Crystal  Case  Method  Remark  Result
(-111) face of monoclinic-phase ZrO<sub>2</sub> hydroxylated to 2.3 terminal and 2.3 bridging OH nm⁻² with 2.3 coadsorbed H<sub>2</sub>O nm⁻²  surface O atom (bonded to H and Zr; accepting 2 H bonds from O; 0.3 Å below the surface's top heavy atom; one of 3 alike)  r²SCAN+rVV10  -  O–H bond length 0.96 Å; O–Zr bond length 2.11 Å; shortest d(H···A) of the accepted O–H···A hydrogen bonds 1.65 Å
(101) face of alpha-cristobalite SiO<sub>2</sub> carrying 4.9 hydroxyls per square nanometre as single silanols  surface O atom (bonded to H and Si, and to Zn of the adsorbate; 0.1 Å below the adsorbate-free surface's top heavy atom) beside the adsorbed product of the step Zn-O-H* + Hf(NMe2)4 → Zn-O-Hf(NMe2)3* + HNMe2 (earlier: ZnMe2 binds at O-H and loses Me as CH4, then H2O replaces the grafted group's Me with OH, releasing CH4), 0.61 nm⁻² coverage  r²SCAN+rVV10  the product may have lower forms  O–H bond length 0.97 Å; O–Si bond length 1.66 Å; surface–adsorbate O–Zn bond length 2.17 Å
am-Al<sub>2</sub>O<sub>3</sub> with a surface OH concentration of 7.2 per nm²  surface O atom (bonded to H and Al, and to Al of the adsorbate; 0.1 Å below the adsorbate-free surface's top heavy atom) beside intact adsorbed AlMe3, 0.90 nm⁻² coverage  r²SCAN+rVV10  one small patch, and a learned potential made the glass; the surface is metastable, as it has a lower form; at best metastable, as a reacted form is lower; a bond of the surface opens  O–H bond length 0.96 Å; O–Al bond length 1.80 Å; surface–adsorbate O–Al bond length 1.90 Å
OH/H-terminated Si(100)-(2×1) (one of each per dimer, all OH on the same side of the dimer row)  O atom (in C5H2F6O2; bonded to H and C; accepting an H bond from O, donating an H bond to O) of reacted hexafluoroacetylacetone (enol) (inserted into a surface Si-Si bond), 0.85 nm⁻² coverage  r²SCAN+rVV10  other products may be lower  O–H bond length 0.98 Å; O–C bond length 1.35 Å; r(H···A) as hydrogen-bond acceptor from O–H 1.90 Å; H···O distance as donor D in D–H···O 1.80 Å; vertical offset Δz from the highest non-H atom of the pre-adsorption surface 1.7 Å
TiN(111), with a full layer of O in the places of the next N, and H on one O in three  O atom (in C5H14AlO; bonded to H, C and Al; donating an H bond to O) of reacted AlMe2(OiPr) (turned into C5H14AlO (with H from the slab, on O)), coverage 1.08 per nm²  r²SCAN+rVV10  an idealized termination; other products may be lower  O–H bond length 1.04 Å; O–C bond length 1.46 Å; O–Al bond length 1.85 Å; H···O distance as donor D in D–H···O 1.43 Å; vertical offset Δz from the highest non-H atom of the pre-adsorption surface 2.1 Å
hydroxylated monoclinic HfO2(-111), with 2.3 terminal OH and 2.3 bridging OH per nm²  surface O atom (bonded to H and Hf, and to Hf of the adsorbate; 0.1 Å above the adsorbate-free surface's top heavy atom) beside intact adsorbed HfF4, coverage 0.76 per nm²  r²SCAN+rVV10  -  O–H bond length 0.96 Å; O–Hf bond length 2.09 Å; surface–adsorbate O–Hf bond length 2.19 Å
Mo(110) slab with a p(2×1) array of O adatoms in threefold-coordinated hollows (½ monolayer)  O atom (bonded to H and C, and to 2 Mo of the surface) of intact adsorbed iPrOH, 0.89 nm⁻² coverage  r²SCAN+rVV10  -  O–H bond length 0.97 Å; O–C bond length 1.49 Å; min. O-Mo bond length (to surface) 2.35 Å; d<sub>max</sub>(O–Mo_surf) 2.42 Å; vertical offset Δz from the highest non-H atom of the pre-adsorption surface 0.9 Å
gaseous acetic acid (AcOH)  O atom (bonded to H and C), free molecule  r²SCAN+rVV10  -  O–H bond length 0.97 Å; O–C bond length 1.36 Å
bare Ru(0001)  O atom (bonded to H and S) of intact adsorbed MeSO3H, coverage 0.99 per nm²  r²SCAN+rVV10  at best metastable, as a reacted form is lower  O–H bond length 1.02 Å; O–S bond length 1.56 Å; vertical offset Δz from the highest non-H atom of the pre-adsorption surface 3.1 Å
(2×2) phase of fcc-site O on Ir(111) at 1/4 ML coverage  O atom (bonded to H and C, and to Ir of the surface) of intact adsorbed CF3COOH, 0.98 nm⁻² coverage  r²SCAN+rVV10  at best metastable, as a reacted form is lower; a bond of the surface opens  O–H bond length 0.97 Å; O–C bond length 1.63 Å; adsorbate–surface O–Ir bond length 2.12 Å; vertical offset Δz from the highest non-H atom of the pre-adsorption surface 0.9 Å
GaN(0001) with 75% OH and 25% H<sub>2</sub>O on the top-layer Ga sites  surface O atom (bonded to H and Ga, and to Mo of the adsorbate; 0.1 Å below the adsorbate-free surface's top heavy atom; one of 2 alike) beside the adsorbed product of the step O-H* + MoO2Cl2 → O-MoO2Cl* + HCl, 0.95 nm⁻² coverage  r²SCAN+rVV10  the slab has an unscreened polarization field; the surface is metastable, as it has a lower form; the product may have lower forms  O–H bond length 0.97 Å; O–Ga bond length 1.84 Å; surface–adsorbate O–Mo bond length 2.34 Å
TiO<sub>2</sub>(001) (anatase, hydroxylated, terminal OH at 4.7 nm⁻²)  surface O atom (bonded to H and Ti, and to Ti of the adsorbate; 0.5 Å above the adsorbate-free surface's top heavy atom) beside the adsorbed product of the step O-TiCl3* + H2O → O-TiCl2(OH)* + HCl (earlier: TiCl4 binds at O-H and loses Cl as HCl), 0.78 nm⁻² coverage  r²SCAN+rVV10  the real surface's full reconstruction is left out; the product may have lower forms  O–H bond length 0.96 Å; O–Ti bond length 1.99 Å; surface–adsorbate O–Ti bond length 1.96 Å